Crystal; Space group; Theory; Density [g/cm³]; Mean NN distance [angstrom]; Lattice parameter a [angstrom]; Cell length c [angstrom]; Cr-site bond length averaged over the 6 nearest neighbours [angstrom]
Sr2CrCoO6; #123; GGA-PBEsol; 5.861; 2.022; 5.388; 3.730; 1.861